Simulation summary

1. hydroxylated anatase TiO2(001) surface (4.7 terminal OH/nm²), Br atom (no bond to the surface; accepting 2 H bonds from O) of reacted HBr (split into Br (with no bond to the surface) and H (on O)), coverage 0.78 × 10¹⁴ cm⁻²: r2SCAN+rVV10 (remark: the real surface's full reconstruction is left out; other products may be lower) minimum H···A hydrogen-bond distance with this atom as acceptor A and O as donor 1.86 angstrom, perpendicular height above the outermost heavy atom of the adsorbate-free substrate 2.1 angstrom